DFT results

Al3BN2As2 (P3m1), on the lattice of Al3BN2P2; hybrid DFT (HSE06); computed band gap Eg: 0.00 eV
MgV2Rh3 (P4/mmm); DFT (PBEsol); heat of formation: -0.40 eV atom⁻¹
InAl5Sb6 (P3m1), on the lattice of InGa5Sb6; DFT (PBEsol) (remark: without LO-TO splitting); highest Γ-point phonon frequency: 328 1/cm
SrAgZnGe2 (I-4m2); PET-OMat-S (machine-learned potential); K0: 56 GPa